DFT results

Si-N cleavage reaction in silicon nitride wet etching by aqueous OH⁻ (model cluster Si(NH2)3-NHSiF3), 3 added explicit waters, c(etchant) = 1 mol/L, along the associative path by PBE0-D3(BJ)/SMD//B3LYP-D4 (remark: this method missed its lab check; ωB97M-V's Si-N barriers are far below those from measured etch rates) -> effective activation Gibbs energy at 25 °C (maximum rise above the lowest preceding minimum, reactants included) 67.5 kJ mol⁻¹, log10 of the Eyring rate constant per bond (s⁻¹) at 25 °C and 1 M etchant 1.0
bimolecular gas-phase abstraction step CH3 + ZrF4 → CH3F + ZrF3 by ωB97M-V//ωB97X-D3(BJ) -> transmission coefficient κ (Eckart tunneling, highest TS, 100 °C) 2.1, transmission coefficient κ (Eckart tunneling, highest TS, 200 °C) 1.6, transmission coefficient κ (Eckart tunneling, highest TS, 300 °C) 1.4, transmission coefficient κ (Eckart tunneling, highest TS, 400 °C) 1.3
cyclic fragment cyclo[CH2CH2CH2CHCHCH] adsorbed on Si-terminated WSi2(112) in its tetragonal form by rev-vdW-DF2 -> net QTAIM charge on the adsorbate -0.57 e, adsorption-induced work function shift Δφ for a surface area of 1.24 nm² per adsorbate -0.31 eV, highest-frequency harmonic mode of the adsorbate 3064 cm-1
surface reaction cyclo[C(CHC)CCCHCHCH](ads) → cyclo[C(CC)CCCHCHCH](ads) + H(ads) on Mo(321) by rev-vdW-DF2 (remark: this method missed its lab check) -> forward activation barrier from the adsorbed reactant 1.03 eV
amorphous mixed oxide of indium, gallium and zinc in the atomic proportions 4:1:1, In atom (neighbours O at 2.08, 2.12, 2.22, 2.27 and 2.32 Å; nearest metal In at 2.83 Å; 1.8 Å from the defect) with the most spin in its sphere at an O vacancy (charge +1; the missing O was bonded to 3 In; nearest metals In at 1.8 Å, In at 2.3 Å, In at 2.7 Å, In at 3.8 Å and In at 3.9 Å) by LAK on r²SCAN geometries (remark: a learned potential made the glass; it may ionize in a larger cell; this form is never the stable one in HSE06) -> s-orbital spin population in the atom's PAW sphere 0.057 electrons, np↑ − np↓ within the atomic PAW sphere 0.044 electrons, d spin density integrated over the atom's PAW sphere 0.004 electrons
amorphous mixed oxide of indium, gallium and zinc in the atomic proportions 2:1:1, O atom (bonded to 2 In and 2 Zn; 3.53 Å from the defect) at an O vacancy (charge +2; the missing O was bonded to 2 In and 2 Zn; nearest metals Zn at 2.2 Å, Zn at 2.4 Å, In at 2.5 Å, In at 2.7 Å and Ga at 2.9 Å) by HSE06 on r²SCAN geometries (remark: such values missed their lab check; a learned potential made the glass; includes a lasting rearrangement of the glass) -> ¹⁷O C_Q -2.64 MHz
an N vacancy in a stack of monoclinic HfO2(001) between TiN(111) electrodes, 1.1 Å inside the electrode from interface 1, at a site bonded to 6 Ti, 6.3×10¹³ per cm² by r2SCAN (remark: one site in one model; only its sign was checked against measurements) -> shift in electron barrier height (positive if the EWF increases) 0.02 eV
amorphous mixed oxide of indium, gallium and zinc in the atomic proportions 1:3:6, O atom (bonded to 1 Ga and 3 Zn; to 1 Ga and 2 Zn without the defect; 2.55 Å from the defect) at interstitial H (charge -1; as H on metal; nearest metals Zn at 1.7 Å, Zn at 1.7 Å, Zn at 2.9 Å, Ga at 3.0 Å and Zn at 3.3 Å) by r2SCAN (remark: such values missed their lab check; a learned potential made the glass; usually not the lowest form at this charge; includes a lasting rearrangement of the glass; the sign means little, as η is near 1) -> ¹⁷O C_Q 2.45 MHz, η (EFG) 0.95
a-InZnO (In:Zn = 1:3), O atom (bonded to 4 Zn; 3.17 Å from the defect) at an O vacancy (charge +2; the missing O was bonded to 1 In and 3 Zn; nearest metals In at 2.1 Å, Zn at 2.3 Å, Zn at 2.7 Å, Zn at 3.1 Å and Zn at 3.2 Å) by LAK on r²SCAN geometries (remark: such values missed their lab check; a learned potential made the glass; the sign means little, as η is near 1) -> ¹⁷O C_Q -2.22 MHz
amorphous mixed oxide of indium, gallium and zinc in the atomic proportions 1:1:2, O atom (bonded to 2 In, 1 Ga and 1 Zn; 2.63 Å from the defect) at an O vacancy (charge +2; the missing O was bonded to 1 In, 1 Ga and 2 Zn; nearest metals Zn at 1.7 Å, In at 2.3 Å, Ga at 2.5 Å, Zn at 3.1 Å and Zn at 3.3 Å) by LAK on r²SCAN geometries (remark: such values missed their lab check; a learned potential made the glass; includes a lasting rearrangement of the glass) -> ¹⁷O C_Q 4.11 MHz
Cr on Mo's site beside O on S's site in free-standing monolayer 2H-MoS2 by dielectric-dependent range-separated hybrid r²SCAN -> stable defect charge q (EF = midgap) 0.00 e, stable charge state, max. 1 e, most negative thermodynamically stable charge -1 e
low-density amorphous InGaZnO4 (mass density 5.24 g/cm³) containing an O_i defect, at a site where it rests at charge 0 as a peroxide ion, with O bonded to Ga at 1.91 Å, Ga at 1.95 Å, and O bonded to In at 2.17 Å by HSE06 (remark: a learned potential made the glass; not checked against measurements, and a related check on crystals missed; the RPA puts such levels lower in energy; one site in one model) -> transition level ε(0/2-) measured down from the CBM 0.97 eV
wurtzite gallium nitride (P6_3mc), Ge replacing N, charge 0, spin 1/2, about C1 symmetry, nucleus: Ga with 4 N at 1.92 to 1.95 Å, 5.01 Å from the atom with the most spin by r²SCAN on HSE06 geometries (remark: the isotropic part lacks core polarization; in a test radical the isotropic part was over 25% off the all-electron value) -> isotropic hyperfine parameter a(⁶⁹Ga) 20.9 MHz, ⁶⁹Ga anisotropic hyperfine parameter b (A∥ = a + 2b) 3.53 MHz
the gas-phase dissociative ionization e⁻ + InMe2(PH3) → InMe2⁺ + PH3 + 2 e⁻ by r²SCAN-D4//ωB97X-D3(BJ) (remark: not checked against measurements) -> minimum energy thermochemically required for the reaction at 0 K 6.18 eV
copper dialuminide (I4/mcm), Cl trapped at a vacancy of Al, Cl coordination: 4 Al + 2 Cu, incl. E_f(V_Al) vs. elemental Al, Cl source: HCl, H2 released by RPBE on rescaled r²SCAN geometries (remark: not checked against measurements) -> solution energy without ZPE correction 2.14 eV, zero-point-corrected dissolution energy (zero-point term from r²SCAN) 2.13 eV
N(CH3)3 + O → CH3N(CH2)CH3 + OH reaction with all species adsorbed on Ru(0001) by rev-vdW-DF2 -> d(C–H) at the transition state for the bond being cleaved 1.47 Å, TS H···O distance (bond formation) 1.26 Å, transition-state imaginary-mode wavenumber with immobile slab atoms, sign dropped 1446 cm-1, net adsorbate charge at the transition state from Bader analysis -0.72 e, zero-point energy contribution to the forward activation barrier -0.17 eV
gas-phase proton-transfer reaction TaCl5 + HCOOH → Ta(HCOO)Cl4 + HCl by PBE0-D3(BJ)//ωB97X-D3(BJ) (remark: the same calculation in ωB97M-V missed its lab check on transition metals' reaction enthalpies) -> enthalpy change of the reaction at 298 K -14.0 kJ mol⁻¹
gaseous CH2ClBr, name: bromochloromethane by PBE0-D3(BJ)//ωB97X-D3(BJ) -> vertical ionization potential 10.53 eV, adiabatic ionisation energy 10.32 eV
one Ne atom on free-standing graphene with a divacancy by RPBE-D3(0) on r²SCAN+rVV10 geometries (remark: r2SCAN+rVV10 missed its lab check on the few such cases measured) -> Ead at the equilibrium physisorption distance (negative means bound) -0.032 eV
bare NiAl(110), surface Al atom (bonded to 6 Ni and 4 Al, and to B of the adsorbate; level with the adsorbate-free surface's top heavy atom; one of 2 alike) beside reacted B2H6 (split into B2H5 (on Al and Ni) and H (on Ni)), coverage 1.08 per nm² by RPBE ΔSCF on r²SCAN+rVV10 geometries (remark: its lab check passed, but had no case like this; other products may be lower) -> Al 2p3/2 CLS relative to the substrate component 0.25 eV
gas-phase reaction SnMe3(dmp) → SnMe3 + dmp, dmp: 3-dimethylaminopropyl by a collision-limit estimate on CCSD(T)//PBE0-D3(BJ) (remark: not checked against measurements) -> log₁₀ of the upper-bound high-pressure-limit rate coefficient in s⁻¹ at 200 °C -11.6, log₁₀ of the upper-bound high-pressure-limit rate coefficient in s⁻¹ at 300 °C -5.9, log₁₀ of the upper-bound high-pressure-limit rate coefficient in s⁻¹ at 400 °C -2.0
gaseous Si2H5(NiPr2), name: (diisopropylamino)disilane by binary-encounter-Bethe (BEB) theory on Hartree-Fock orbitals with an ωB97M-V threshold (remark: not checked against measurements) -> Maxwellian EII rate coefficient at kT_e = 2 eV 7.1e-16 m³/s, Maxwellian EII rate coefficient at kT_e = 3 eV 5.1e-15 m³/s, Maxwellian EII rate coefficient at kT_e = 5 eV 3.3e-14 m³/s, Maxwellian EII rate coefficient at kT_e = 10 eV 1.8e-13 m³/s
reaction Ni(CH2CHCH2)Cp(g) + SiH3CH3(g) → NiSi(s) + 9/5 CpH(g) + 13/5 H2(g) by rev-vdW-DF2 (remark: this method missed its lab check, putting depositions too far uphill) -> ZPE-uncorrected reaction energy (electronic energies only) -0.46 eV, reaction free energy ΔG(T = 200 °C, pi = 1 bar for each gas) -1.99 eV, reaction free energy ΔG(T = 300 °C, pi = 1 bar for each gas) -2.25 eV, reaction free energy ΔG(T = 400 °C, pi = 1 bar for each gas) -2.52 eV
otherwise H-covered Si0.75Ge0.25(001)-2×1, strained to the lattice of Si (−1.0%), reaction Ge2H6(g) → GeH3* + GeH3* (dissociative adsorption) at the two atoms of one dimer (bare Ge and bare Ge), 2.36 nm² cell by rev-vdW-DF2//r²SCAN+rVV10 (remark: r2SCAN+rVV10 missed its lab check on barriers; one random arrangement of the alloy) -> Ea from the adsorbed state 0.89 eV, ETS − E(separated reactants) 0.40 eV, overall reaction barrier, maximum energy rise from any state to a subsequent state 0.89 eV